DFT results

Rb2ThF6 (P-62m), La_Th defect by r2SCAN with HSE06 band edges -> 0–0 transition energy for electron capture starting from charge state 0 7.30 eV, dFC (electron capture, initial charge state 0) 1.97 eV, average phonon energy for electron capture in charge state 0 31 meV, lower limit on the Huang–Rhys factor for electron capture by a center of charge 0 63.4, classical NMP barrier (e⁻ capture, initial charge state 0) 3.61 eV, peak photon energy emitted if electron capture by the 0 charge state is radiative 5.33 eV